- GdBi3O4Br4 [P4mm]: r2SCAN+rVV10 atomic volume 20.7 A^3/atom